First-principles data

trisilylamine adsorbed on bare C54-TiSi2(001), coverage 0.64 per nm², reacted: split into Si3NH8 (on Si and Ti) and H (on Si and Ti), 1 Si-H bond opened by r2SCAN+rVV10 (remark: not checked against measurements; the thin slab distorts; the surface is metastable, as it has a lower form; other products may be lower) -> energy of reactive adsorption from the gas phase, negative for exothermic adsorption -2.13 eV